Simulation summary

## Na3ZnH5 (space group I4/mcm)
r²SCAN results
dNN(Zn–H): 1.62 Å
dNN(Na–H): 2.29 Å

## LaFeAl3 (space group Pm-3m)
r²SCAN results
dNN(Fe–Al): 2.29 Å
dNN(La–Al): 3.24 Å

## Zr6MnTe2 (space group P-62m)
r²SCAN results
dNN(Zr–Mn): 2.64 Å
dNN(Zr–Te): 3.00 Å

## Ba5Sr7 (space group Pmm2)
r²SCAN results
distance between nearest barium atoms: 4.31 Å
distance between nearest strontium atoms: 4.33 Å

## Pt2RhTe6 (space group P-31m)
r2SCAN+rVV10 results
dNN(Rh–Te): 2.65 Å
dNN(Pt–Te): 2.70 Å

## Ra2BiTaO6 (space group C2/m)
r²SCAN results
dNN(Ta–O): 2.00 Å
dNN(Bi–O): 2.35 Å
dNN(Ra–O): 2.93 Å

## LaYS2 (space group P4/mmm)
r²SCAN results
dNN(La–S): 2.86 Å
dNN(Y–S): 2.86 Å

## LiHgNpO5 (space group C2/c)
r²SCAN results
dNN(Np–O): 1.82 Å
dNN(Li–O): 1.97 Å
dNN(Hg–O): 2.00 Å

## La2FeNiSi4 (space group Amm2)
r²SCAN results
dNN(Fe–Si): 2.31 Å
dNN(Ni–Si): 2.31 Å
distance between nearest silicon atoms: 2.41 Å
dNN(La–Si): 3.16 Å

## KRhIO6 (space group P312)
r²SCAN results
dNN(I–O): 1.91 Å
dNN(Rh–O): 1.99 Å
dNN(K–O): 2.74 Å

## Ca2Zn3Al (space group P6_3/mmc)
r²SCAN results
dNN(Zn–Al): 2.73 Å
dNN(Ca–Zn): 3.12 Å

## RbC4O2N2H3S (space group C2/m)
r²SCAN results
dNN(N–H): 1.04 Å
dNN(C–H): 1.08 Å
dNN(C–O): 1.26 Å
dNN(C–N): 1.35 Å
dNN(C–S): 1.69 Å
dNN(Rb–O): 2.96 Å

## V6SnGe (space group Pm-3)
r²SCAN results
distance between nearest vanadium atoms: 2.31 Å
dNN(V–Ge): 2.68 Å
dNN(V–Sn): 2.73 Å

## K3VO2S2 (space group P2_1/c)
r²SCAN results
dNN(V–O): 1.66 Å
dNN(V–S): 2.22 Å
dNN(K–O): 2.65 Å

## Ba2MgAu (space group Amm2)
r²SCAN results
dNN(Mg–Au): 2.78 Å
dNN(Ba–Mg): 3.54 Å
dNN(Ba–Au): 3.55 Å

## Ba3Au4Zn7 (space group C2/m)
r²SCAN results
distance between nearest zinc atoms: 2.48 Å
dNN(Au–Zn): 2.67 Å
dNN(Ba–Zn): 3.20 Å
dNN(Ba–Au): 3.26 Å

## Ti2At3Cl3 (space group P-62m)
r2SCAN+rVV10 results
dNN(Ti–Cl): 2.42 Å
dNN(Ti–At): 2.88 Å

## YHf2Zr3N6 (space group C2/m)
r²SCAN results
dNN(Hf–N): 2.25 Å
dNN(Zr–N): 2.25 Å
dNN(Y–N): 2.36 Å

## SrPdGeSi2 (space group I4mm)
r²SCAN results
dNN(Pd–Si): 2.43 Å
dNN(Pd–Ge): 2.58 Å
dNN(Sr–Ge): 3.25 Å

## CoNiGe2 (space group Pmc21)
r²SCAN results
dNN(Co–Ge): 2.31 Å
dNN(Ni–Ge): 2.32 Å

## Ba3Cu2Al9 (space group Immm)
r²SCAN results
dNN(Cu–Al): 2.54 Å
distance between nearest aluminum atoms: 2.68 Å
dNN(Ba–Al): 3.40 Å
distance between nearest barium atoms: 3.68 Å

## AcWO4Br (space group C2/m)
r²SCAN results
dNN(W–O): 1.76 Å
dNN(Ac–O): 2.52 Å
dNN(Ac–Br): 3.12 Å

## C8H20N4P2S2 (space group P21/c)
r2SCAN+rVV10 results
dNN(H–N): 1.02 Å
dNN(C–H): 1.09 Å
dNN(C–N): 1.30 Å
dNN(P–N): 1.69 Å
dNN(P–S): 1.95 Å

## Ta5Ga2Si (space group I4/mcm)
r²SCAN results
distance between nearest gallium atoms: 2.47 Å
dNN(Ta–Ga): 2.59 Å
dNN(Ta–Si): 2.72 Å

## Mg2PdH4 (space group C2/c)
r²SCAN results
dNN(Pd–H): 1.67 Å
dNN(Mg–H): 1.98 Å

## Ir4Al (space group I4/m)
r²SCAN results
distance between nearest iridium atoms: 2.67 Å
dNN(Ir–Al): 2.68 Å

## Rb2SrAs2O7 (space group C2/c)
r²SCAN results
dNN(As–O): 1.66 Å
dNN(Sr–O): 2.48 Å
dNN(Rb–O): 2.88 Å

## Ba2B6O9(OH)4 (space group P2_1)
r²SCAN results
dNN(H–O): 0.97 Å
dNN(B–O): 1.36 Å
dNN(Ba–O): 2.66 Å

## Mg2Ir2Zn (space group P4/mbm)
r²SCAN results
dNN(Ir–Zn): 2.48 Å
dNN(Mg–Ir): 2.69 Å

## Pa4NpO10 (space group R-3m)
r²SCAN results
dNN(Pa–O): 2.20 Å
dNN(Np–O): 2.42 Å

## SmYBr3 (space group C2/m)
r2SCAN+rVV10 results
dNN(Sm–Br): 2.88 Å
dNN(Y–Br): 2.89 Å

## AuIn2 (space group P2_1/m)
r²SCAN results
dNN(Au–In): 2.74 Å